DFT results

Q: What does DFT-PBEsol give for monoclinic N₄PbSi₂ (No. 11) (remark: doubtful)?
A: The directionally averaged hole effective mass (harmonic mean) is 1.565 m0.